reaction RhCp(CO)2* → Rh(cyclo[CCHCHCHCH])(CO)2* + H* on Rh(111) precovered with 1.9 (Cp) per nm², in-plane cell area 1.57 nm² / harmonic transition-state theory on r²SCAN+rVV10//rev-vdW-DF2 (remark: the same calculation in rev-vdW-DF2 missed its lab check on clean surfaces' barriers; the slab's lower magnetic state isn't used; may be too fast, as any rise to the separated fragments isn't counted) / log₁₀ of the forward rate constant kf (s⁻¹) at 200 °C 6.8 / log₁₀ of the forward rate constant kf (s⁻¹) at 300 °C 7.8 / log₁₀ of the forward rate constant kf (s⁻¹) at 400 °C 8.5 / log10 of the reactive uptake coefficient at 300 °C, excluding site blocking by the layer 0.0
TiBr2_ad → TiBr_ad + Br_ad on TiSi2(021) (C49 phase, Si termination, axes b > c > a) / harmonic transition-state theory on RPBE//rev-vdW-DF2 / log₁₀ of the forward rate constant kf (s⁻¹) at 200 °C 12.2 / log₁₀ of the forward rate constant kf (s⁻¹) at 300 °C 12.2 / log₁₀ of the forward rate constant kf (s⁻¹) at 400 °C 12.2 / log10 of the site-normalized backward rate constant in s⁻¹ at unit coverages, 300 °C 9.3
the reaction Ru(cymene)(chd)* + O* → Ru(cyclo[C(C(CH3)2)CHCHC(CH3)CHCH])(chd)* + OH* on Ru(0001), chd: 1,3-cyclohexadiene, cymene: p-cymene / harmonic transition-state theory on rev-vdW-DF2 (remark: this method missed its lab check on barriers) / log10 k_fwd (s⁻¹ per site, unit coverages) at 200 °C -0.7 / log10 k_fwd (s⁻¹ per site, unit coverages) at 300 °C 1.7 / log10 k_fwd (s⁻¹ per site, unit coverages) at 400 °C 3.4
the reaction H2* + Cl* → HCl* + H* on Mo/N-terminated β-Mo2N(001) / harmonic transition-state theory on r²SCAN+rVV10//rev-vdW-DF2 (remark: the same calculation in rev-vdW-DF2 missed its lab check on barriers) / log10 k_fwd (s⁻¹ per site, unit coverages) at 200 °C -4.6 / log10 k_fwd (s⁻¹ per site, unit coverages) at 300 °C -1.3 / log10 k_fwd (s⁻¹ per site, unit coverages) at 400 °C 1.0 / log10 of the site-normalized backward rate constant in s⁻¹ at unit coverages, 300 °C 12.4
dissociation of adsorbed Ti(C2H4)F3 into adsorbed TiF3 and C2H4 on the Al-terminated Al3Ti(110) surface / harmonic transition-state theory on r²SCAN+rVV10//rev-vdW-DF2 (remark: the same calculation in rev-vdW-DF2 missed its lab check on barriers) / log₁₀ of the forward rate constant kf (s⁻¹) at 200 °C 3.1 / log₁₀ of the forward rate constant kf (s⁻¹) at 300 °C 4.8 / log₁₀ of the forward rate constant kf (s⁻¹) at 400 °C 6.1
surface reaction SiClF2_ads → SiClF_ads + F_ads on NiSi(010) terminated by both Ni and Si atoms (axis convention b < a < c) / harmonic transition-state theory on rev-vdW-DF2 (remark: this method missed its lab check on barriers) / log₁₀ of the forward rate constant kf (s⁻¹) at 200 °C 8.7 / log₁₀ of the forward rate constant kf (s⁻¹) at 300 °C 9.4 / log₁₀ of the forward rate constant kf (s⁻¹) at 400 °C 9.9 / log10 of the site-normalized backward rate constant in s⁻¹ at unit coverages, 300 °C 5.1
the reaction Mo(C6H6)* → Mo(cyclo[CCHCHCHCHCH])* + H* on Si-terminated tetragonal MoSi2(112) precovered with 9.7 Si per nm², 1.24 nm² cell / harmonic transition-state theory on optB88-vdW//rev-vdW-DF2 (remark: the same calculation in rev-vdW-DF2 missed its lab check on clean surfaces' barriers; the surface itself rearranges; the layer rearranges into a lower form than its reference; the layer has a lower arrangement that the search missed; the barrier may be far too high, as the path may not begin at the reactant's lowest pose; counts from the reactant's rearranged layer; the top may be too high, as its layer is in a higher form than the reactant's; the barrier may be too low, as DFT didn't follow the whole path) / log₁₀ of the forward rate constant kf (s⁻¹) at 200 °C -11.5 / log₁₀ of the forward rate constant kf (s⁻¹) at 300 °C -7.0 / log₁₀ of the forward rate constant kf (s⁻¹) at 400 °C -3.8 / log10 of the site-normalized backward rate constant in s⁻¹ at unit coverages, 300 °C -5.0
decomposition of surface-bound MoO2Br2 to surface-bound MoOBr2 and oxygen adatom on Mo(110) / harmonic transition-state theory on rev-vdW-DF2 (remark: this method missed its lab check on barriers; it probably has a faster way to split; further bonds break past the saddle) / log₁₀ of the forward rate constant kf (s⁻¹) at 200 °C 8.9 / log₁₀ of the forward rate constant kf (s⁻¹) at 300 °C 9.5 / log₁₀ of the forward rate constant kf (s⁻¹) at 400 °C 10.0 / log10 of the site-normalized backward rate constant in s⁻¹ at unit coverages, 300 °C 8.1 / log10 of the reactive uptake coefficient per gas-surface collision at T = 300 °C 0.0
the reaction Al(N(CH3)2)2(Cp)* → Al(N(CH3)2)(Cp)* + N(CH3)2* on Al/Ir-terminated IrAl(110) / harmonic transition-state theory on r²SCAN+rVV10//rev-vdW-DF2 (remark: the same calculation in rev-vdW-DF2 missed its lab check on barriers) / log₁₀ of the forward rate constant kf (s⁻¹) at 200 °C 1.1 / log₁₀ of the forward rate constant kf (s⁻¹) at 300 °C 3.3 / log₁₀ of the forward rate constant kf (s⁻¹) at 400 °C 4.8 / log10 of the site-normalized backward rate constant in s⁻¹ at unit coverages, 300 °C 3.1 / log10 of the reactive uptake coefficient per gas-surface collision at T = 300 °C 0.0
reaction CoCp(CO)* → Co(Cp)* + CO* on Co(0001) / harmonic transition-state theory on RPBE//rev-vdW-DF2 (remark: the saddle has no imaginary mode on a rigid slab; the barrier may be far too high, as the path may not begin at the reactant's lowest pose; an earlier saddle may be higher) / log₁₀ of the forward rate constant kf (s⁻¹) at 200 °C -0.3 / log₁₀ of the forward rate constant kf (s⁻¹) at 300 °C 2.0 / log₁₀ of the forward rate constant kf (s⁻¹) at 400 °C 3.6 / log10 of the site-normalized backward rate constant in s⁻¹ at unit coverages, 300 °C 0.9
dissociation of adsorbed CCHCHCHCHC into adsorbed CHCHCHC and CHC on the Si-terminated Mo3Si(110) surface / harmonic transition-state theory on optB88-vdW//rev-vdW-DF2 (remark: the same calculation in rev-vdW-DF2 missed its lab check on barriers) / log₁₀ of the forward rate constant kf (s⁻¹) at 200 °C 1.4 / log₁₀ of the forward rate constant kf (s⁻¹) at 300 °C 3.7 / log₁₀ of the forward rate constant kf (s⁻¹) at 400 °C 5.3 / log10 of the site-normalized backward rate constant in s⁻¹ at unit coverages, 300 °C 4.0
surface reaction CH2NC(ads) → CHNC(ads) + H(ads) on ScSi(010) with mixed Sc/Si termination (c < a < b) / harmonic transition-state theory on RPBE//rev-vdW-DF2 / log₁₀ of the forward rate constant kf (s⁻¹) at 200 °C 2.5 / log₁₀ of the forward rate constant kf (s⁻¹) at 300 °C 4.4 / log₁₀ of the forward rate constant kf (s⁻¹) at 400 °C 5.7
surface reaction BOC(CH3)(CHC(CH3)(O))(ads) → acac(ads) + B(ads) on Ir(111), acac: acetylacetonate / harmonic transition-state theory on r²SCAN+rVV10//rev-vdW-DF2 (remark: the same calculation in rev-vdW-DF2 missed its lab check on barriers) / log₁₀ of the forward rate constant kf (s⁻¹) at 200 °C -4.6 / log₁₀ of the forward rate constant kf (s⁻¹) at 300 °C -1.3 / log₁₀ of the forward rate constant kf (s⁻¹) at 400 °C 0.9 / log10 of the site-normalized backward rate constant in s⁻¹ at unit coverages, 300 °C 6.5
reaction Ru(acac)2(CO)2* → Ru(acac)(CO)2* + acac* on Ru/Si-terminated CsCl-type RuSi(110), acac: acetylacetonate / harmonic transition-state theory on optB88-vdW//rev-vdW-DF2 (remark: the same calculation in rev-vdW-DF2 missed its lab check on barriers; DFT didn't follow the whole path) / log₁₀ of the forward rate constant kf (s⁻¹) at 200 °C 4.7 / log₁₀ of the forward rate constant kf (s⁻¹) at 300 °C 6.1 / log₁₀ of the forward rate constant kf (s⁻¹) at 400 °C 7.1 / log10 of the site-normalized backward rate constant in s⁻¹ at unit coverages, 300 °C -7.4 / log10 of the reactive uptake coefficient per gas-surface collision at T = 300 °C -5.6
surface reaction TiI4* + AlCl3* → AlCl3I* + TiI3* on the Al-terminated γ-TiAl(110) surface / harmonic transition-state theory on RPBE//rev-vdW-DF2 (remark: may include the slab's own magnetism; an adsorbed state has a lower form, perhaps behind a barrier; DFT didn't follow the whole path) / log10 k_fwd (s⁻¹ per site, unit coverages) at 200 °C 7.9 / log10 k_fwd (s⁻¹ per site, unit coverages) at 300 °C 8.6 / log10 k_fwd (s⁻¹ per site, unit coverages) at 400 °C 9.1
reaction Ti(CH3CH(CH3)O)4(NH3)* → Ti(CH3CH(CH3)OH)(CH3CH(CH3)O)3(NH2)* on N/Ti-terminated TiN(100) / harmonic transition-state theory on optB88-vdW//rev-vdW-DF2 (remark: the same calculation in rev-vdW-DF2 missed its lab check on barriers; only an estimate, as no saddle converged) / log₁₀ of the forward rate constant kf (s⁻¹) at 200 °C -0.7 / log₁₀ of the forward rate constant kf (s⁻¹) at 300 °C 1.7 / log₁₀ of the forward rate constant kf (s⁻¹) at 400 °C 3.5 / common logarithm of the rate constant of the back reaction in s⁻¹ at 300 °C 7.1